Simulation summary

crystal; symmetry; functional; remark; enthalpy of mixing ΔH_mix from the R3m end members InGaZnO₄ and InAlZnO₄ [meV/atom]
In2AlGaZn2O8; R3m; HSE06; doubtful: it includes the strain energy of another functional's geometry; 1.682
Zn₃GaAl₂In₃O₁₂; Cm; PBE; doubtful: it includes the strain energy of another functional's geometry; -3.767